Simulation summary

| Formula | Symmetry | System | Method | Remark | Result |
|---|---|---|---|---|---|
| NbOCl2Br | No. 5 | neutral Nb-site vacancy, 30-site supercell, all Δμ = 0 relative to the elemental phases | r²SCAN+D3(BJ) | doubtful: it includes the strain energy of another functional's geometry | defect formation energy 10.9 eV |
| Sc3HfPd4 | No. 166 | - | SevenNet-0 (machine-learned potential) | - | lowest zone-centre optic mode frequency (negative when imaginary) 25.25 cm⁻¹ |
| GaBi2 | No. 139 | (100) face, thickness t = 9.3 Å | HSE06 | - | DOS within ~0.2 eV of E_F 0.393 states/eV per atom |
| TaNbC2 | P4/nmm | - | HSE06 | - | DOS within ~0.4 eV of E_F 0.275 states/eV per atom |
| Sr2YSbO6 | No. 148 | - | HSE06 | - | mean atomic volume 14 Å3/atom |
| Ag8Al | No. 139 | (001) face, thickness t = 4.1 Å | HISS | doubtful: it includes the strain energy of another functional's geometry | surface energy σ 0.9 J m-2 |
| Ta4V9 | No. 166 | - | PBEsol | - | DOS within ~0.4 eV of E_F 1.125 states/eV per atom |
| Hf3TiS8 | R-3m | - | TASK | - | reciprocal of the direction-averaged inverse hole effective mass 0.390 m0 |